Compound  Case  Theory  Remark  Result
amorphous-phase InGaZnO4  Zn atom (bonded to 5 O; to 4 O without the defect; 2.69 Å from the defect) at interstitial H (charge -1; as a hydroxyl; nearest metals Zn at 2.3 Å, Ga at 2.4 Å, Zn at 2.6 Å, Ga at 2.7 Å and Zn at 2.7 Å)  r²SCAN  such values missed their lab check; a learned potential made the glass; the structure isn't a minimum in HSE06; it may ionize in a larger cell; metals trap two of the electrons, and in HSE06 such forms are almost never as stable as charge +1; includes a lasting rearrangement of the glass; the sign means little, as η is near 1  ⁶⁷Zn C_Q -16.1 MHz; quadrupole asymmetry parameter η 0.95
non-crystalline In–Ga–Zn oxide with [In]:[Ga]:[Zn] = 1:1:2  Zn atom (bonded to 5 O; to 4 O without the defect; 3.15 Å from the defect) at an O vacancy holding two H (charge 0; as two H on metals; the missing O was bonded to 2 In and 2 Zn; nearest metals Zn at 2.1 Å, Zn at 2.2 Å, In at 2.2 Å, In at 2.5 Å and Zn at 3.5 Å)  r²SCAN  such values missed their lab check; a learned potential made the glass  ⁶⁷Zn C_Q 26.7 MHz; quadrupole asymmetry parameter η 0.36
non-crystalline In–Ga–Zn oxide with [In]:[Ga]:[Zn] = 1:3:6  Zn atom (bonded to 5 O; 2.42 Å from the defect) at interstitial H (charge +1; as a hydroxyl; nearest metals Zn at 2.4 Å, Zn at 2.5 Å, Zn at 2.7 Å, Ga at 2.9 Å and In at 2.9 Å)  LAK on r2SCAN geometries  such values missed their lab check; a learned potential made the glass  ⁶⁷Zn C_Q -22.1 MHz
non-crystalline In–Ga–Zn oxide with [In]:[Ga]:[Zn] = 2:3:1  Zn atom (bonded to 5 O at 1.97 to 2.28 Å), defect-free, quenched sample 1  r²SCAN  such values missed their lab check; a learned potential made the glass; the sign means little, as η is near 1  ⁶⁷Zn C_Q -16.8 MHz; quadrupole asymmetry parameter η 0.92
non-crystalline In–Ga–Zn oxide with [In]:[Ga]:[Zn] = 1:1:4  Zn atom (bonded to 4 O at 2.00 to 2.07 Å), defect-free, quenched sample 1  HSE06 on r2SCAN geometries  such values missed their lab check; a learned potential made the glass  ⁶⁷Zn C_Q 16.5 MHz
amorphous Ga-Zn-O with Ga:Zn = 1:5  Zn atom (bonded to 4 O; 3.76 Å from the defect) at an O vacancy (charge +2; the missing O was bonded to 4 Zn; nearest metals Zn at 1.9 Å, Zn at 2.4 Å, Zn at 2.7 Å, Zn at 2.8 Å and Ga at 3.1 Å)  HSE06 on r2SCAN geometries  such values missed their lab check; a learned potential made the glass; includes a lasting rearrangement of the glass  ⁶⁷Zn C_Q 20.6 MHz
amorphous In-Ga-Zn oxide (In:Ga:Zn = 3:1:2)  Zn atom (bonded to 4 O; 2.42 Å from the defect) at an O vacancy (charge +2; the missing O was bonded to 1 In, 1 Ga and 2 Zn; nearest metals Ga at 1.9 Å, In at 2.4 Å, Zn at 2.4 Å, Zn at 2.9 Å and Zn at 3.0 Å)  r²SCAN  such values missed their lab check; a learned potential made the glass; includes a lasting rearrangement of the glass; the sign means little, as η is near 1  ⁶⁷Zn C_Q -26.8 MHz; quadrupole asymmetry parameter η 0.92
amorphous Ga-Zn-O with Ga:Zn = 1:1  Zn atom (bonded to 5 O; 3.76 Å from the defect) at interstitial H (charge -1; as H on metal; nearest metals Ga at 1.6 Å, Zn at 2.4 Å, Ga at 3.0 Å, Ga at 3.2 Å and Zn at 3.3 Å)  LAK on r2SCAN geometries  such values missed their lab check; a learned potential made the glass; usually not the lowest form at this charge  ⁶⁷Zn C_Q 26.1 MHz
non-crystalline In–Ga–Zn oxide with [In]:[Ga]:[Zn] = 3:2:1  Zn atom (neighbours O at 1.86, 1.93 and 1.95 Å; nearest metal Ga at 2.91 Å; 2.83 Å from the defect) at an O vacancy (charge +2; the missing O was bonded to 2 In and 1 Zn; nearest metals In at 2.3 Å, In at 2.6 Å, Zn at 2.8 Å, Ga at 2.9 Å and Ga at 3.4 Å)  HSE06 on r2SCAN geometries  such values missed their lab check; a learned potential made the glass  ⁶⁷Zn C_Q 45.9 MHz; quadrupole asymmetry parameter η 0.49
amorphous In-Ga-Zn oxide (In:Ga:Zn = 2:1:1)  Zn atom (bonded to 3 O and 1 H; to 4 O without the defect; 1.94 Å from the defect) at an O vacancy holding two H (charge 0; as two H on metals; the missing O was bonded to 3 In and 1 Zn; nearest metals In at 2.0 Å, In at 2.2 Å, In at 2.3 Å, Zn at 3.1 Å and Ga at 3.6 Å)  r²SCAN  such values missed their lab check; a learned potential made the glass; the sign means little, as η is near 1  ⁶⁷Zn C_Q -42.7 MHz; quadrupole asymmetry parameter η 0.91
amorphous In-Zn oxide (In:Zn = 1:3)  Zn atom (bonded to 4 O at 1.89 to 2.04 Å) (the higher in coupling of 2 such), defect-free, quenched sample 3  HSE06 on r2SCAN geometries  such values missed their lab check; a learned potential made the glass  ⁶⁷Zn C_Q -19.6 MHz
non-crystalline In–Ga–Zn oxide with [In]:[Ga]:[Zn] = 1:2:1  Zn atom (bonded to 4 O; 3.56 Å from the defect) at interstitial H (charge -1; as H on metal; nearest metals Zn at 1.6 Å, In at 2.2 Å, Ga at 2.2 Å, Ga at 3.3 Å and Zn at 3.6 Å)  HSE06 on r2SCAN geometries  such values missed their lab check; a learned potential made the glass; usually not the lowest form at this charge; includes a lasting rearrangement of the glass  ⁶⁷Zn C_Q -10.6 MHz
non-crystalline In–Ga–Zn oxide with [In]:[Ga]:[Zn] = 10:1:1  Zn atom (bonded to 4 O; 2.52 Å from the defect) at interstitial H (charge -1; as a hydroxyl; nearest metals Zn at 2.5 Å, In at 2.6 Å, In at 2.7 Å, In at 3.4 Å and In at 3.6 Å)  HSE06 on r2SCAN geometries  such values missed their lab check; a learned potential made the glass; it may ionize in a larger cell; metals trap two of the electrons, and in HSE06 such forms are almost never as stable as charge +1; includes a lasting rearrangement of the glass; the sign means little, as η is near 1  ⁶⁷Zn C_Q -19.5 MHz
non-crystalline In–Ga–Zn oxide with [In]:[Ga]:[Zn] = 1:3:2  Zn atom (bonded to 4 O; 2.28 Å from the defect) at interstitial H (charge -1; as a hydroxyl; nearest metals Zn at 2.3 Å, Ga at 2.4 Å, Ga at 2.4 Å, In at 2.8 Å and In at 3.2 Å)  LAK on r2SCAN geometries  such values missed their lab check; a learned potential made the glass; metals trap two of the electrons, and in HSE06 such forms are almost never as stable as charge +1; includes a lasting rearrangement of the glass  ⁶⁷Zn C_Q -26.9 MHz
non-crystalline In–Ga–Zn oxide with [In]:[Ga]:[Zn] = 5:1:6  Zn atom (bonded to 5 O; to 4 O without the defect; 2.52 Å from the defect) at interstitial H (charge -1; as a hydroxyl; nearest metals Zn at 2.4 Å, Zn at 2.5 Å, In at 2.5 Å, Zn at 2.5 Å and In at 2.9 Å)  HSE06 on r2SCAN geometries  such values missed their lab check; a learned potential made the glass; metals trap two of the electrons, and in HSE06 such forms are almost never as stable as charge +1; includes a lasting rearrangement of the glass  ⁶⁷Zn C_Q 30.4 MHz
amorphous In-Zn-O with In:Zn = 1:2  Zn atom (bonded to 4 O; 3.68 Å from the defect) at interstitial H (charge -1; as a hydroxyl; nearest metals Zn at 2.3 Å, Zn at 2.4 Å, Zn at 2.5 Å, In at 2.8 Å and Zn at 3.0 Å)  r²SCAN  such values missed their lab check; a learned potential made the glass; metals trap two of the electrons, and in HSE06 such forms are almost never as stable as charge +1  ⁶⁷Zn C_Q 28.3 MHz; quadrupole asymmetry parameter η 0.14